Simulation summary

crystal; space group; case; expt.; theory; remark; result
Mg2AgZn intermetallic; Fm-3m; (110) face, 11.7 Å film; -; GGA-PBE; -; E_surf 0.73 J m-2
chalcopyrite cadmium germanium phosphide; I-42d; thallium-for-cadmium substitution, 1 in 8; -; GGA-PBE; doubtful: it includes the strain energy of another functional's geometry; substitution energy 1.28 eV
calcium zinc germanide (CaZn2Ge2); P4/nmm; (100) face, 8.5 Å film; -; GGA-PBEsol; -; E_surf 0.83 J m-2
magnesium beryllium oxide (MgBe3O4); Cm; -; -; r²SCAN; doubtful: it includes the strain energy of another functional's geometry; formation enthalpy -2.85 eV per atom
Ge1 O8 Si1 Zr2; Cmm2; neutral vacant oxygen site (site 4 of 4), 24-atom cell, from the pure elements; -; PBE+rVV10L; doubtful: it includes the strain energy of another functional's geometry; formation energy E_f 4.49 eV
wurtzite magnesium telluride; P63mc; under -0.75% of biaxial strain in the (0001) plane; unstrained MgTe (β, wurtzite, P63mc): band gap 3.49 eV (direct); HSE03; -; "calculated widest band gap in the vicinity of the Fermi level 2.954 eV; calculated energy separation between the highest filled and lowest empty states 2.954 eV"
Nb1 O10 Sb2 V1; Pm; -; -; GGA-PBEsol; doubtful; harmonic average of the effective mass of holes over crystal directions 7.532 mₑ
B2NP; R3m; (11-20) surface, 5.8 Å film; -; GGA-PBEsol; -; CBM depth below vacuum 4.24 eV
NiSi; -; (001) film, about 11 Å thick, with Pd for the outermost Ni; -; r²SCAN; -; workfunction 4.57 eV
NaLiCl2; P4/mmm; -; -; PET-OMAD-S+D3(BJ) (machine-learned potential); -; formation enthalpy -1.92 eV per atom
tin platinum selenide (Sn3PtSe8); C2/m; -; -; GLLB-SC; -; harmonic average of the effective mass of holes over crystal directions 0.307 mₑ
gallium aluminum sulfide (GaAlS3); P-1; neutral interstitial lithium, 30-atom cell; -; GGA-PBEsol; -; maximum change in position of a host atom 1.585 Å
4H-NbSe2; P-6m2; sheet, 4 layers; -; rev-vdW-DF2; doubtful: the k-mesh, or the interpolation on it, may be too coarse; energy of cleavage 0.44 J m-2
Cu1 Ge2 Pd1 Si2; R3m; indium-for-silicon substitution (10-fold site), 1 in 8; -; GGA-PBE; -; DOS within ~0.4 eV of E_F 0.352 states/eV per atom
barium hafnium zirconium oxide (Ba2HfZrO6); P4/mmm; chlorine-for-oxygen substitution (next to 2 Zr), 1 in 18; -; GGA-PBEsol; -; "c 8.352 Å; average distance from the impurity site to the 2 nearest atoms 2.472 Å; volume change per atom 3.490 %"
hcp Re; P63/mmc; (11-20) surface, 9.7 Å film; -; EAM (force field); -; E_surf 2.94 J m-2